(0001) NiSn3 surface [P6_3/m], 7.9 Å film by HSE06 => vacuum work function 4.10 eV
(10-10) UPdIn surface [P-62m], 6.2 Å film by LDA => vacuum work function 3.47 eV